DFT-r2SCAN predicts that Ba<sub>3</sub>CaGeN<sub>4</sub> [P-1, No. 2] has a volume of 20.3 Å³ per atom.

DFT-r2SCAN predicts that PtGa [P2<sub>1</sub>3, No. 198] has a density of 14.78 g/cm³, an energy above competing phases of 32 meV/atom, a cohesive energy of 4.94 eV/atom and a states at Fermi level of 0.21 per eV per atom.

r²SCAN+rVV10 gives CuCoCr<sub>2</sub>Te<sub>6</sub> [P3m1, No. 156] a formation energy of -0.30 eV per atom.

r²SCAN+rVV10 predicts that SbI<sub>2</sub>F [P-1, No. 2] has a shear modulus of 4 GPa and a Young's modulus of 11 GPa.

DFT-r2SCAN gives Mn2Ir2Al [I4/mmm] a shear modulus of 98 GPa and a Young's modulus of 247 GPa.

DFT-r2SCAN predicts that the (30-31) surface of V3Se4 [P63/m] has a work function of 4.94 eV.

r²SCAN+rVV10 gives Co2ZrSe3 [C2/m] (remark: the magnetic order is undecided) a largest atomic moment of 2.04 μB, a magnetisation of 0.25 T and a size of the spin polarisation at Fermi level of 16 %.

PET-MAD, harmonic, on a structure that the potential relaxed and DFT didn't predicts that IrCuSi<sub>2</sub> [P2<sub>1</sub>/m, No. 11] has a lowest optical phonon at Γ (negative if imaginary) by a learned potential of 75 cm⁻¹, a highest phonon at Γ without the LO shift by a learned potential of 393 cm⁻¹, a lowest phonon among the waves that double the cell (negative if imaginary) by a learned potential of -7 cm⁻¹ and a top of the phonon spectrum by a learned potential of 418 cm⁻¹.

r²SCAN+DMFT at 600 K with a fixed double counting predicts that ZrFe4Si2 [P42/mnm] (double counting: fixed, bands: r2scan, kelvin: 600) has a magnetic ions' share of the states at the poorer edge of the gap by DMFT, taken as 0 if there is no gap or a wide band sets it of 0.00 %.

DD-r²SCANH with spin-orbit coupling predicts that ordered In<sub>0.5</sub>Al<sub>0.5</sub>Sb [P-4m2, No. 115] has a theoretical band gap of 1.14 eV.

DFT-r2SCAN gives Fe<sub>3</sub>Co<sub>3</sub>Rh<sub>2</sub> [Cm, No. 8] a volume of 12.3 Å³ per atom.

DFT-r2SCAN gives LaHfCoSi [P2<sub>1</sub>/m, No. 11] a net magnetic moment of 0.23 μB per atom.